Computed values

r²SCAN gives the self-trapped-hole peroxide state (q = +2) in low-density amorphous InGaZnO₄ (ρ = 4.75 g/cm³) (residing within a few Å of oxygen at the upper edge of the valence band, initially bound to zinc at 2.00, 2.07 and 2.18 Å and to indium at 2.20 Å) (remark: a learned potential made the glass; not checked against measurements, and a related check on crystals missed; a single hole may be bound too weakly; one site in one model; the holes would rather be in the valence band) an effective U of the defect of 0.56 eV.